Computed values

formula & space group & case & functional & result \\
\hline
Sc2TiInO & P4/mmm & on the lattice of Sc2TiAlO & r2SCAN+D3(BJ) & DOS within ~0.2 eV of E$_F$ 0.651 states/eV per atom; spin polarization around the Fermi energy 10.40 %; largest local magnetic moment (spin contribution) 0.648 μB \\
AgInSn & Ima2 & - & rMGGAC & DOS within ~0.2 eV of E$_F$ 0.382 states/eV per atom \\